We ran learned potential, on a structure that it relaxed and DFT didn't on the (210) surface of CrCoSi in Pnma (slab: large) and found that its C adsorption energy from a machine-learned potential (geometry optimized with that potential, not DFT) is 1.94 eV, its O adsorption energy from a machine-learned potential (geometry optimized with that potential, not DFT) is -1.05 eV and its MLIP-predicted adsorption energy difference (C minus O) at the MLIP-optimized geometry without DFT reoptimization is 2.991 eV.